Calculated properties

- monoclinic NbTaMg$_{4}$N$_{6}$ (Cm): OFR2 formation energy -1.2 eV/atom
- triclinic BiSb$_{3}$P$_{4}$Se$_{4}$ (P1): r²SCAN+D3(BJ) formation energy 0.0 eV/atom